r2SCAN gives CuCo2Al3 (I4/mmm) an electronic DOS in a window of about ±0.4 eV centered on the Fermi energy of 0.471 states/eV per atom, a G_VRH of 96.73 GPa, an E_VRH of 245.2 GPa, a single-crystal elastic constant C11 of 334.4 GPa, a single-crystal elastic constant C12 of 61.55 GPa and a single-crystal elastic constant C13 of 137.0 GPa.

MACE-MPA-0+D3(BJ) (machine-learned potential) gives ordered In0.25Al0.75S (P6_3mc) a bulk modulus K of 29 GPa.

PET-OMat-S (machine-learned potential) gives Co2IrSi2 (P3m1) (remark: without LO-TO splitting) a highest Γ-point phonon frequency of 380 1/cm.

PBEsol gives Zr4Co2NiZn (R-3m) a single-crystal elastic constant C33 of 168.8 GPa, a single-crystal elastic constant C44 of 23.17 GPa, a Voigt-Reuss-Hill Poisson ratio ν_VRH of 0.425, a longitudinal sound speed in the polycrystalline material of 4.777 km s⁻¹, a S-wave velocity of the polycrystalline material of 1.729 km s⁻¹ and a Θ_D (elastic) of 231.4 K.